* wurtzite AlN (P63mc), Be on Al's site next to Li on Al's site, in its lowest form at each charge: HSE (remark: the pair may not be bound; not checked against measurements) (-1/-2) charge transition level above the VBM at -1.5% hydrostatic volume change 1.593 eV, (-1/-2) charge transition level above the VBM at +1.5% hydrostatic volume change 1.580 eV, (-1/-2) charge transition level above the VBM at -2% biaxial strain in the (001) plane 1.722 eV, (-1/-2) charge transition level above the VBM at +2% biaxial strain in the (001) plane 1.420 eV, Fermi level above E_V at which the stable charge state changes between -1 and -2, for the lowest-energy defect orientation at -1% strain under uniaxial stress along [100] 1.619 eV, Fermi level above E_V at which the stable charge state changes between -1 and -2, for the lowest-energy defect orientation at +1% strain under uniaxial stress along [100] 1.564 eV
* zircon (ZrSiO4), defect pair of a vacancy on the O sublattice and a La-for-Zr substitution, ground-state structure at each charge state q: HSE (remark: the supercell may bias an open shell's anisotropy; not checked against measurements) (-1/-2) charge transition level above the VBM at -1.5% hydrostatic volume change 6.333 eV, (-1/-2) charge transition level above the VBM at +1.5% hydrostatic volume change 6.211 eV, (-1/-2) charge transition level above the VBM at -2% biaxial strain in the (001) plane 6.235 eV, (-1/-2) charge transition level above the VBM at +2% biaxial strain in the (001) plane 6.289 eV, Fermi level above E_V at which the stable charge state changes between -1 and -2, for the lowest-energy defect orientation at -1% strain under uniaxial stress along [100] 6.251 eV, Fermi level above E_V at which the stable charge state changes between -1 and -2, for the lowest-energy defect orientation at +1% strain under uniaxial stress along [100] 6.265 eV
* CaF2 (Fm-3m), O on F's site next to Y on Ca's site, in its lowest form at each charge: HSE (remark: the supercell may bias an open shell's anisotropy; not checked against measurements) (+1/0) charge transition level above the VBM at -1.5% hydrostatic volume change 3.155 eV, (+1/0) charge transition level above the VBM at +1.5% hydrostatic volume change 3.186 eV, thermodynamic transition level +1/0 above the valence band edge for -2% biaxial strain on (001), in the most stable defect orientation 3.120 eV, thermodynamic transition level +1/0 above the valence band edge for +2% biaxial strain on (001), in the most stable defect orientation 3.161 eV, Fermi level above E_V at which the stable charge state changes between +1 and 0, for the lowest-energy defect orientation at -1% strain under uniaxial stress along [110] 3.164 eV, Fermi level above E_V at which the stable charge state changes between +1 and 0, for the lowest-energy defect orientation at +1% strain under uniaxial stress along [110] 3.173 eV
* ordered Hf0.5Zr0.5O2 (Pc), defect pair of an Y-for-Hf substitution and a F-for-O substitution, atomically ordered alloy, global-minimum geometry for each charge state q: HSE (remark: its two charges lie on unlike sites or axes; not checked against measurements) (0/-2) charge transition level above the VBM at -1.5% hydrostatic volume change 5.427 eV, (0/-2) charge transition level above the VBM at +1.5% hydrostatic volume change 5.329 eV, (0/-2) charge transition level above the VBM at -2% biaxial strain in the (001) plane 5.353 eV, (0/-2) charge transition level above the VBM at +2% biaxial strain in the (001) plane 5.342 eV, thermodynamic transition level ε(0/-2) relative to the valence band maximum, uniaxial stress along [100] giving -1% strain 5.350 eV, thermodynamic transition level ε(0/-2) relative to the valence band maximum, uniaxial stress along [100] giving +1% strain 5.400 eV
* β-Ga2O3, defect pair of a Fe-for-Ga substitution and a Be-for-Ga substitution, ground-state structure at each charge state q: HSE (remark: the supercell may bias an open shell's anisotropy; not checked against measurements) (0/-1) charge transition level above the VBM at -1.5% hydrostatic volume change 1.318 eV, (0/-1) charge transition level above the VBM at +1.5% hydrostatic volume change 1.293 eV, (0/-1) charge transition level above the VBM at -2% biaxial strain in the (001) plane 1.528 eV, (0/-1) charge transition level above the VBM at +2% biaxial strain in the (001) plane 0.989 eV, thermodynamic transition level ε(0/-1) relative to the valence band maximum, uniaxial stress along [100] giving -1% strain 1.331 eV, thermodynamic transition level ε(0/-1) relative to the valence band maximum, uniaxial stress along [100] giving +1% strain 1.280 eV
* sinoite (Si2N2O), defect pair of an O-on-N antisite and a N-on-O antisite, ground-state structure at each charge state q: HSE (remark: the supercell may bias an open shell's anisotropy; its two charges lie on unlike sites or axes; not checked against measurements) (+1/0) charge transition level above the VBM at -1.5% hydrostatic volume change 1.120 eV, (+1/0) charge transition level above the VBM at +1.5% hydrostatic volume change 1.094 eV, (+1/0) charge transition level above the VBM at -2% biaxial strain in the (001) plane 1.203 eV, (+1/0) charge transition level above the VBM at +2% biaxial strain in the (001) plane 1.050 eV, thermodynamic transition level ε(+1/0) relative to the valence band maximum, uniaxial stress along [100] giving -1% strain 1.159 eV, thermodynamic transition level ε(+1/0) relative to the valence band maximum, uniaxial stress along [100] giving +1% strain 1.050 eV
* alpha-quartz SiO2, defect pair of a Ga-for-Si substitution and an Al-for-Si substitution, ground-state structure at each charge state q: HSE (remark: the pair may not be bound; the supercell may bias an open shell's anisotropy; not checked against measurements) (-1/-2) charge transition level above the VBM at -1.5% hydrostatic volume change 3.376 eV, (-1/-2) charge transition level above the VBM at +1.5% hydrostatic volume change 3.390 eV, (-1/-2) charge transition level above the VBM at -2% biaxial strain in the (001) plane 3.382 eV, (-1/-2) charge transition level above the VBM at +2% biaxial strain in the (001) plane 3.383 eV, Fermi level above E_V at which the stable charge state changes between -1 and -2, for the lowest-energy defect orientation at -1% strain under uniaxial stress along [100] 3.381 eV, Fermi level above E_V at which the stable charge state changes between -1 and -2, for the lowest-energy defect orientation at +1% strain under uniaxial stress along [100] 3.374 eV
* wurtzite GaN, defect pair of the F interstitial and a Mn-for-Ga substitution, ground-state structure at each charge state q: HSE (remark: not checked against measurements) (+1/0) charge transition level above the VBM at -1.5% hydrostatic volume change 0.510 eV, (+1/0) charge transition level above the VBM at +1.5% hydrostatic volume change 0.483 eV, (+1/0) charge transition level above the VBM at -2% biaxial strain in the (001) plane 0.340 eV, (+1/0) charge transition level above the VBM at +2% biaxial strain in the (001) plane 0.506 eV, Fermi level above E_V at which the stable charge state changes between +1 and 0, for the lowest-energy defect orientation at -1% strain under uniaxial stress along [100] 0.425 eV, Fermi level above E_V at which the stable charge state changes between +1 and 0, for the lowest-energy defect orientation at +1% strain under uniaxial stress along [100] 0.481 eV
* alpha-Al2O3 (R-3c), defect pair of a Ge-for-Al substitution and a Ge-for-Al substitution, ground-state structure at each charge state q: HSE (remark: the pair may not be bound; its two charges lie on unlike sites or axes; not checked against measurements) (0/-2) charge transition level above the VBM at -1.5% hydrostatic volume change 6.239 eV, (0/-2) charge transition level above the VBM at +1.5% hydrostatic volume change 5.951 eV, (0/-2) charge transition level above the VBM at -2% biaxial strain in the (001) plane 6.475 eV, (0/-2) charge transition level above the VBM at +2% biaxial strain in the (001) plane 5.522 eV, Fermi level above E_V at which the stable charge state changes between 0 and -2, for the lowest-energy defect orientation at -1% strain under uniaxial stress along [100] 6.150 eV, Fermi level above E_V at which the stable charge state changes between 0 and -2, for the lowest-energy defect orientation at +1% strain under uniaxial stress along [100] 5.977 eV
* m-ZrO2, defect pair of a Sc-for-Zr substitution and a C-for-O substitution, ground-state structure at each charge state q: HSE (remark: the pair may not be bound; the supercell may bias an open shell's anisotropy; its two charges lie on unlike sites or axes; not checked against measurements) (+1/-3) charge transition level above the VBM at -1.5% hydrostatic volume change 3.391 eV, (+1/-3) charge transition level above the VBM at +1.5% hydrostatic volume change 3.333 eV, (+1/-3) charge transition level above the VBM at -2% biaxial strain in the (001) plane 3.505 eV, (+1/-3) charge transition level above the VBM at +2% biaxial strain in the (001) plane 3.278 eV, thermodynamic transition level ε(+1/-3) relative to the valence band maximum, uniaxial stress along [100] giving -1% strain 3.391 eV, thermodynamic transition level ε(+1/-3) relative to the valence band maximum, uniaxial stress along [100] giving +1% strain 3.322 eV
* 4H-SiC, defect pair of a Ga-for-Si substitution and a Ga-for-Si substitution, ground-state structure at each charge state q: HSE (remark: the pair may not be bound; not checked against measurements) (-1/-2) charge transition level above the VBM at -1.5% hydrostatic volume change 1.103 eV, (-1/-2) charge transition level above the VBM at +1.5% hydrostatic volume change 1.075 eV, (-1/-2) charge transition level above the VBM at -2% biaxial strain in the (001) plane 1.141 eV, (-1/-2) charge transition level above the VBM at +2% biaxial strain in the (001) plane 0.890 eV, Fermi level above E_V at which the stable charge state changes between -1 and -2, for the lowest-energy defect orientation at -1% strain under uniaxial stress along [100] 1.112 eV, Fermi level above E_V at which the stable charge state changes between -1 and -2, for the lowest-energy defect orientation at +1% strain under uniaxial stress along [100] 1.063 eV
* zinc-blende InP, Ir-for-In substitution, ground-state structure at each charge state q: HSE (remark: the spin is unsure) (0/-1) charge transition level above the VBM at -1.5% hydrostatic volume change 1.036 eV, (0/-1) charge transition level above the VBM at +1.5% hydrostatic volume change 1.020 eV, thermodynamic transition level 0/-1 above the valence band edge for -2% biaxial strain on (001), in the most stable defect orientation 1.036 eV, thermodynamic transition level 0/-1 above the valence band edge for +2% biaxial strain on (001), in the most stable defect orientation 1.022 eV, Fermi level above E_V at which the stable charge state changes between 0 and -1, for the lowest-energy defect orientation at -1% strain under uniaxial stress along [110] 1.007 eV, Fermi level above E_V at which the stable charge state changes between 0 and -1, for the lowest-energy defect orientation at +1% strain under uniaxial stress along [110] 1.027 eV